At the DFT (PBE) level, PtPd₂Ni₃Si₃ in Pm (under biaxial strain of +2% in the (001) plane, other dimensions fixed) shows a calculated E_gap of 0.00 eV.

According to HSE06@PBE, ordered K₀.₅Li₀.₅NbO₃ in R3m (-0.8% equibiaxial strain in (0001)) has a calculated E_gap of 3.92 eV.

According to RPBE, VCo₂ in P-3m1 (constrained to the VCr₂ lattice) has a calculated E_gap of 0.00 eV.

According to vdW-DF2, GaAl₂BAs₄ in Pm has a calculated E_gap of 0.61 eV.

At the DFT (r2SCAN) level, ordered Zr₀.₂₅Ti₀.₇₅Si₀.₅Ge₀.₅ in Pm (pressure: 8 GPa) shows a calculated E_gap of 0.00 eV.

At the WC level, PtNiGe₂ in Pmn2₁ (+1% equibiaxial strain in (001)) shows a calculated E_gap of 0.00 eV.

According to HSEsol, LaBiAl2O6 in P42/mcm (at 16 GPa) (remark: doubtful: the step to a band edge, which was taken from another method's bands, may not hold here) has a calculated E_gap of 4.33 eV.

At the DFT (PBE) level, TaWMo₂P₄ in Cm (+1% equibiaxial strain in (100)) shows a calculated E_gap of 0.00 eV.